Crystal	Symmetry	Functional	Remark	Result
tetragonal Cu4 Ge3 Pd1 Sr2	#115	r²SCAN	-	L* value 77; CIE 1976 a* coordinate 2; color parameter b* 3; C* 4
orthorhombic Al5 Mg1	#38	r²SCAN	-	reflectance at 450 nm 92 %; reflectance at 550 nm 92 %; reflectance at 633 nm 92 %; reflectance at 650 nm 92 %
D022-MgAl3	-	r²SCAN	-	elastic constant C11 121 GPa; elastic constant C12 53.5 GPa; elastic constant C13 51.4 GPa; elastic constant C33 114 GPa; elastic constant C44 45.5 GPa; elastic constant C66 47.4 GPa
trigonal Ba1 Cr1 F6 Na1	#149	r2SCAN+U	-	zz component of the F electric-field-gradient tensor in its principal axis system 7.71 ×10²¹ V/m²; asymmetry parameter of the electric field gradient at F 0.14
cubic Ca3 Co4 P4	#217	r²SCAN	metallic, and in good metals electrons carry most of the heat	ratio of bulk modulus to shear modulus 1.66; longitudinal sound velocity vL 6.90 km/s; transverse sound velocity 3.99 km/s; average speed of sound 4.42 km/s; Debye temperature TD 530 K; κph,min 1.3 W/(m K)
tetragonal Al4 Co5 Hf1	#123	r²SCAN	-	N(EF) 0.26 per eV per atom
hexagonal Co3 Ir1	#187	r²SCAN	-	local magnetic moment on Ir 0.50 μ_B
tetragonal Ag4 Au4 Pd1	#139	r²SCAN	-	ΔHf -0.09 eV atom⁻¹